Calculated properties

Calculations on HfTaNb6 in Amm2 with HSE06 yield a DOS near EF (about ±0.4 eV) of 1.115 states/eV per atom. Calculations on a neutral zirconium monovacancy (VZr) (8-fold site) in ordered Zr0.75Ti0.25O2 in I-42m (24-atom host supercell, chemical potentials taken from the elemental phases) with SevenNet-0 (machine-learned potential) yield a defect formation energy of 15.60 eV. With GGA-PBEsol, we obtain for GaAgLa6 in I4/mmm a lowest optical-branch frequency at the BZ center (negative for an imaginary mode) of 44.39 cm-1. With GGA-PBEsol, we obtain for the (100) surface of ZnPtRhTi in I-4m2 (t_film = 6.0 Å) a DOS near EF (about ±0.2 eV) of 0.910 states/eV per atom. Calculations on a 2D form of SiTe in C2 (1-layer) with HSE06+D3 yield a computed lowest direct band-gap energy E_dir of 1.242 eV. With GGA-PBEsol, we obtain for NiCoIr2Sc4 in C2/m a volume of 15.6 A^3/atom. Calculations on aluminum-site iridium (IrAl) in zinc-blende AlP (1 out of 27) with optB88-vdW (remark: doubtful) yield a computed widest gap in the density of states around EF of 0.510 eV. As measured, undoped AlP (zincblende, F-43m) has a band gap of 2.41 eV (300 K, indirect). With PBEsol+DMFT, we obtain for the (001) surface of K2NiF4-type CoK2F4 (t_film = 19.6 Å) a largest screened d-shell local moment in the paramagnetic phase of 2.924 μ_B and a largest instantaneous d-shell moment m_inst of 2.937 μ_B. Calculations on Bi2Ti in I4/mcm with HSE06 yield a computed VBM–CBM gap of 0.00 eV. Calculations on a (110) slab of PbSbO2I (about 11 Å thick, orientation given in the ordered crystal's axes, with bromine in place of the outermost iodine) with HISS yield an EA of 3.09 eV. With MS-B86bl, we obtain for the (001) surface of CuSbS2 in C2/c (t_film = 5.3 Å) (remark: doubtful: it includes the strain energy of another functional's geometry) a surface formation energy of -0.03 J/m2. Calculations on the (010) surface of InMgCsAs2 in C2/m (t_film = 4.4 Å) with AM05 yield an ionisation energy of 3.84 eV. Calculations on the (110) surface of Hf2Ti3CN4 in I4mm (4.4 Å film) with GGA-PBEsol yield a surface formation energy of 1.70 J/m2. With r²SCAN+rVV10, we obtain for Cu2Cr2SbS6 in C2/m (remark: doubtful: the gap is so narrow that the bands may be inverted) an electron effective mass of 2.25 m₀. Calculations on Si substituting for Ga in GaAl5As2Sb4 in P3m1 (1 in 4) with HSE06 yield a computed widest gap in the density of states around EF of 0.720 eV and a computed HOMO-LUMO energy gap ΔEHL of 0.000 eV. Calculations on a neutral arsenic monovacancy (VAs) (site 2 of 5) in Ga4In2As5Sb in Pm (48-atom host supercell, chemical potentials taken from the elemental phases) with PET-OMAD-S (machine-learned potential) yield a defect formation energy of 2.20 eV. Calculations on the (010) surface of CdPb3SeTe3 in Amm2 (t_film = 22.0 Å) with HSE06 yield an ionisation energy of 4.81 eV. Calculations on As substituting for S in BeCd3S4 in P-43m (1 in 16) with r²SCAN+rVV10 (remark: doubtful: it includes the strain energy of another functional's geometry) yield a substitutional energy of 2.84 eV. With r²SCAN-L, we obtain for oxygen-site selenium (SeO) (4-fold site) in Ir3Ca5O12 in P-62m (1 out of 24) a DOS near EF (about ±0.4 eV) of 0.576 states/eV per atom. With LDA+U+SOC, we obtain for NiO in I4/mmm a magnetization M of 1.00 μB/atom. With HSE06, we obtain for the neutral zinc self-interstitial (Zn_{i}) in Zn3Cd2S2Te3 in R3m (30-atom supercell) a max. displacement of host atoms of 1.104 Å. Calculations on ZnZr2Mg2 in I4/mmm with r²SCAN yield a computed VBM–CBM gap of 0.00 eV. Calculations on GaAuZr in F-43m with MS0 (remark: doubtful: it includes the strain energy of another functional's geometry) yield a formation energy of -0.78 eV/atom. Calculations on Mo3TiSe3Te5 in P1 with r²SCAN+rVV10 yield a DOS near EF (about ±0.4 eV) of 0.421 states/eV per atom. With GGA-PBEsol, we obtain for the (11-20) surface of CuMgAs in P3m1 (t_film = 4.1 Å) an ionisation energy of 4.67 eV. Calculations on the (001) surface of In3Au6Sb2 in P21/c (t_film = 4.9 Å) with r²SCAN (remark: doubtful: the cells may differ in a second way, such as a distortion that only some of them made, so their differences needn't come from the stated change) yield a work function φ of 4.44 eV. Calculations on gallium-site tantalum (TaGa) in GaInO3 II (1 out of 6) with GGA-PBEsol (remark: doubtful: the k-mesh, or the interpolation on it, may be too coarse) yield a M_tot per cell of 0.183 μ_B and a max. atomic spin moment ms of 0.040 μ_B. With LDA, we obtain for the (110) surface of MgPtAs in F-43m (8.6 Å film) (remark: doubtful: it includes the strain energy of another functional's geometry) a surface formation energy of 1.15 J/m2. Calculations on Mg6TeSe5 in C2/m with PET-OMat-S (machine-learned potential) yield a volume of 21.9 A^3/atom. With LDA, we obtain for a 2D form of ordered GaSe0.5S0.5 an ionisation energy of 6.16 eV. With SevenNet-l3i5 (machine-learned potential), we obtain for GaAl3Ge4O14 in P1 a polycrystalline shear modulus in the Voigt-Reuss-Hill approximation of 56.40 GPa, an E_Hill of 143.2 GPa, a highest zone-center phonon frequency of the computed cell of 928.8 cm-1, an enthalpy of mixing ΔH_mix from the C2/c end members Al2Ge2O7 and Ga2Ge2O7 of 1.451 meV/atom, a Voigt-Reuss-Hill Poisson ratio ν_VRH of 0.270 and a polycrystalline longitudinal sound velocity of 6.557 km s⁻¹. With BEEF-vdW, we obtain for the (010) surface of Cu4Au in Immm (t_film = 5.3 Å) (remark: doubtful: the k-mesh, or the interpolation on it, may be too coarse) a work function φ of 4.74 eV.